{"compound": "fluorinated monoclinic HfO2(001), 7.6 nm⁻² bridging F, then 0.9 nm⁻² O swapped for 2 F each", "system": "recoil ejection of HfF from the surface, outward-normal kick to the whole HfF group incl. shared ligands, 5 Hf-O, 1 Hf-F and 1 F-Hf bonds to the surface, Hf 2.23 Å below the highest atom, 1.06 nm² cell, 0 K, one trajectory, 27.05 eV recoil, departing fragment = kicked atoms plus ligands that stayed on them, minus any that broke away", "method": "r2SCAN molecular dynamics", "retarding force on the leaving fragment at 10.11 fs [eV/Å]": 7.75, "retarding force on the leaving fragment at 21.42 fs [eV/Å]": 6.28, "retarding force on the leaving fragment at 33.62 fs [eV/Å]": 4.45, "retarding force on the leaving fragment at 45.36 fs [eV/Å]": 3.99, "retarding force on the leaving fragment at 58.73 fs [eV/Å]": 4.50, "retarding force on the leaving fragment at 72.89 fs [eV/Å]": 4.14}